Simulation summary

[DFT-PBEsol] Pb2HfZrO6 in P1, triclinic (remark: doubtful: the cells may differ in a second way, such as a distortion that only some of them made, so their differences needn't come from the stated change): energy of mixing from PbZrO3 and PbHfO3 in the Cm structure = -1.051 meV/atom